DFT results

Ba2SnS4 (space group P21/c), (10-1) surface, ending in 2 S over S, from the bulk band edges; r2SCAN+rVV10; valence band maximum below the vacuum level: 6.11 eV
RbY3F10(100) surface (space group #225), outermost layer Y, subsurface half a plane of Rb and 4 F, from the bulk band edges; hybrid DFT (HSE06); valence band maximum below the vacuum level: 8.96 eV
La3InS6(010) surface (space group #18), outermost layer half a plane of In, subsurface S, from the bulk band edges; DFT (r2SCAN); valence band maximum below the vacuum level: 6.28 eV
LuCuO2(10-11) surface (space group #194), outermost layer half a plane of Lu, subsurface O, from the bulk band edges; DFT (r2SCAN); valence band maximum below the vacuum level: 3.44 eV
KIn3Cr2O8(OH)6(01-12) surface (space group #166), outermost layer O, subsurface 2 O, O and Cr, from the bulk band edges; DFT (r2SCAN); valence band maximum below the vacuum level: 8.01 eV
AgIn3P2Te2 (space group P-4m2), (114) surface, ending in In over PTe, from the bulk band edges; hybrid DFT (HSE06); valence band maximum below the vacuum level: 5.23 eV
LaGaOSe2(110) surface (space group #29), outermost layer LaSe, subsurface Ga, from the bulk band edges; DFT (r2SCAN); valence band maximum below the vacuum level: 5.29 eV
Mg4P6N12Se (space group I-43m), (211) surface, ending in half a plane of N over N, from the bulk band edges; DFT (r2SCAN); valence band maximum below the vacuum level: 6.62 eV
In2SnTe(101) surface (space group #122), outermost layer half a plane of In, subsurface Te, from the bulk band edges; r2SCAN+rVV10; valence band maximum below the vacuum level: 4.82 eV
Cu2InAlSe3S(010) surface (space group #1), outermost layer Se, subsurface In, from the bulk band edges; DFT (r2SCAN); valence band maximum below the vacuum level: 5.22 eV
Mg3MnH7(11-20) surface (space group #194), outermost layer half a plane of H, subsurface Mg3MnH3, from the bulk band edges; DFT (r2SCAN); valence band maximum below the vacuum level: 4.40 eV
MnP2O6(100) surface (space group #15), outermost layer O, subsurface P, from the bulk band edges; r2SCAN+U; valence band maximum below the vacuum level: 7.42 eV